amorphous SiO2 with 4.1 OH per nm², MoF6 adsorbed on a full inhibitor layer of acetic acid (bound by AcOH + OH* → C2H3O2* + H2O; 3.4 per nm²), less one molecule per cell,, 1.45 nm² cell, gas at 10 Pa by transition-state theory on rev-vdW-DF2//r2SCAN+rVV10 (remark: not checked against measurements; one patch of a glass that a learned potential made; the slab has a lower form; with estimated vibrations) -> log10 of the equilibrium fractional coverage by the intact molecule, ignoring reactions (400 °C) -12.5